Calculated properties

InGeTe₃ (space group #148), (101̄4) face, Te-terminated, with InTe and Ge beneath, from the bulk band edges | r²SCAN+rVV10 | valence band maximum below the vacuum level 5.49 eV
Sc₂C (space group #164), (011̄3) face, terminated by a half layer of Sc, with a half layer of C, a half layer of Sc and Sc beneath | r²SCAN | WF 3.31 eV
β-Si₃N₄, Hf–Si defect pair (Hf_Si–Si_N) | HSE06 (remark: some electrons of Hf_Si–Si_N(-3) may be the host's own) | (3−/2−) level relative to the valence band maximum 5.07 eV | (3−/2−) level's depth below the conduction band minimum 0.71 eV
B1 SrO, substitutional F impurity at the O site (F_O) | r²SCAN with HSE06 band edges | (0/1+) level's depth below the conduction band minimum 0.02 eV
SbAsSe₃ (space group #62) | HSE06 | computed Eg (monolayer) 1.32 eV
Li₂SrGeS₄ (space group #121), Li on the Ge site (Li_Ge), in the growth that favours it most | r²SCAN with HSE06 band edges | formation energy (EF = Eg/2) 2.04 eV
Y(SeO₃)F (space group #11), substitutional Zr impurity at the Y site (Zr_Y), in the growth that favours it most | r²SCAN with HSE06 band edges | formation energy (charge +1, Fermi level at VBM) -1.57 eV | formation energy (charge -1, Fermi level at VBM) 5.63 eV
UPb (space group I41/amd), (101) surface, ending in U over Pb | r²SCAN | surface formation energy 1.22 J/m^2